Computed values

crystal	symmetry	system	experimental value	theory	bulk modulus B [GPa]
Ho₂Nb₂Ru₇Ge₆	Fmmm, #69	no spin	-	DFT (PBE)	176
NdTiN₂	R3̄m, #166	-	-	DFT (PBE)	191
A15 V3Ge	Pm-3n	-	bulk modulus = 176.7 GPa (A15, 4 K, adiabatic)	DFT (PBE)	185
Rb₂Tl₈S₅	P1, #1	-	-	r²SCAN+rVV10	20